diffusion of the O self-interstitial along the Σ13 (510)[001] symmetric tilt grain boundary in rock-salt MgO, in the 0 charge state; HSE06 (remark: the same calculation in r2SCAN missed its lab check; not relaxed in its magnetic state; a lower path may exist); migration barrier (along [001]): 1.77 eV; migration barrier in the easiest direction minus the bulk's: 0.23 eV; migration barrier in the easiest direction minus the bulk's, plus the segregation energy: -1.90 eV